Computed values

Q: What does r2SCAN+rVV10 give for monoclinic ZrSeS in P21/m, monoclinic?
A: The magnetization M is 0.00 μB per atom.

Task: estimate the HSE06 result for triclinic Cr7P6O24 in P-1, triclinic.
Answer: magnetization M 0.00 μB per atom

Task: estimate the r²SCAN result for rhombohedral Mn4Co11Ge5 (manganese cobalt germanide) in R-3m, rhombohedral.
Answer: magnetization M 1.30 μB per atom

Q: What does r2SCAN+U give for triclinic Li2MnCO7P in P-1, triclinic (remark: the magnetic order is undecided)?
A: The magnetization M is 0.00 μB per atom.

Q: What does r2SCANh give for tetragonal LiCuO (lithium copper oxide) in I4/mmm, tetragonal?
A: The magnetization M is 0.00 μB per atom.

Task: estimate the r²SCAN result for Ca2NH in R-3m.
Answer: magnetization M 0.00 μB per atom

Q: What does r2SCAN+rVV10 give for tetragonal In2GeTe in I-42d, tetragonal?
A: The magnetization M is 0.00 μB per atom.

Q: What does r²SCAN give for KInO2 in R-3m?
A: The magnetization M is 0.00 μB per atom.

Q: What does r2SCAN+U give for orthorhombic VBaOF4 in Fdd2, orthorhombic (remark: the magnetic order is undecided)?
A: The magnetization M is 0.14 μB per atom.

Q: What does r²SCAN give for orthorhombic Tb-Ni-Sn compound Tb3Ni6Sn5 in Immm, orthorhombic (remark: 4f moments left out)?
A: The magnetization M is 0.00 μB per atom.

Q: What does r2SCAN+rVV10 give for monoclinic dicopper tin trisulfide?
A: The magnetization M is 0.00 μB per atom.

Task: estimate the r²SCAN result for hexagonal TiCo6Ge6 (titanium cobalt germanide) in P6/mmm, hexagonal (remark: the magnetic order is undecided).
Answer: magnetization M 0.00 μB per atom

Task: estimate the r2SCAN+rVV10 result for LiHoPd6O8 in Pm-3 (remark: 4f moments left out).
Answer: magnetization M 0.00 μB per atom

Task: estimate the r2SCAN+rVV10 result for thiospinel Ti2CuS4.
Answer: magnetization M 0.10 μB per atom

Task: estimate the PBEsol result for rhombohedral PtSnSi (platinum tin silicide) in R-3m, rhombohedral.
Answer: magnetization M 0.00 μB per atom

Q: What does r2SCAN+U give for monoclinic YCu2O4 (yttrium copper oxide) in C2/c, monoclinic?
A: The magnetization M is 0.00 μB per atom.

Q: What does r2SCANh give for ZnAsP in I212121?
A: The magnetization M is 0.00 μB per atom.

Task: estimate the r2SCAN+rVV10 result for La3SnI3 in I4132.
Answer: magnetization M 0.00 μB per atom

Task: estimate the r²SCAN result for rhombohedral Ba2PI in R-3m, rhombohedral.
Answer: magnetization M 0.00 μB per atom

Task: estimate the r²SCAN result for tetragonal SrV4O9 (strontium vanadium oxide) in P4/n, tetragonal.
Answer: magnetization M 0.00 μB per atom

Task: estimate the r²SCAN result for Cu4ZrSe4 in P2/m.
Answer: magnetization M 0.00 μB per atom

Q: What does r2SCAN+rVV10 give for K2PbO2 in P-1?
A: The magnetization M is 0.00 μB per atom.

Task: estimate the r²SCAN result for rhombohedral Mn-Pd-Cu compound MnPd3Cu4 in R-3m, rhombohedral.
Answer: magnetization M 0.58 μB per atom

Task: estimate the r²SCAN result for hexagonal Sc-Re-Os compound Sc2ReOs3 in P63/mmc, hexagonal.
Answer: magnetization M 0.00 μB per atom